Calculated properties

crystal; system; method; remark; post-relaxation distance from the vacant lattice site to the closest Zr [Å]; post-relaxation distance from the vacant lattice site to the closest Ru [Å]; post-relaxation distance from the vacant lattice site to the closest O [Å]; post-relaxation distance from the vacant lattice site to the closest Hf [Å]; distance of the migrated O to its nearest Ru in the relaxed structure [Å]; distance from the moved O to the nearest O (after relaxation) [Å]
MFM capacitor at V = 0 (film: Pca21 Hf0.5Zr0.5O2 (001), both electrodes: Ru (0001)); 8 cation planes thick, ordered alloy, hcp Ru strained to fit the film, abrupt single-domain model, polarization counted from cubic fluorite, polarized from bottom to top, with one O moved from the film's outermost layer into the electrode at the bottom interface, one per 79 Å², neutral cell; r2SCAN+rVV10; "not checked against measurements; the electrode is strained by up to 5.9%"; 2.35; 1.93; 2.09; 2.15; 1.99; 2.34